Compound & Space group & Theory & Magnetization M [μ_B/atom] \\
\hline
Ti$_2$BiKO$_6$ & C2/m & HSE06 hybrid DFT & 0.00 \\